Simulation summary

| Crystal | System | Functional | Remark | E_seg^FS, substitutional solute from bulk MoSi₂ to the MoSi₂ fracture surface (negative = bound) [eV] |
|---|---|---|---|---|
| Cl substituting for Mo at the coincidence interface of tetragonal MoSi2(110) with N-terminated TiN(111) | one solute atom per 0.71 nm², matched at 4:9 surface cells, rotated by 0.1°, TiN strained by 0.9% and 0.6% | r2SCAN | not checked against measurements; an idealized interface, with no sites tried inside the TiN; the fracture surfaces are metastable | -10.70 |